DFT results

formula  case  theory  remark  ΔH_298 with respect to the isolated reactants [kJ/mol]
reactant complex of the gas-phase protolysis Rh(Me-amd)(CO)2 + HI → RhI(CO)2 + HMe-amd  singlet; HMe-amd: N,N'-dimethylacetamidine, Me-amd: N,N'-dimethylacetamidinate  ωB97M-V//ωB97X-D3(BJ)  not checked against measurements  -29.4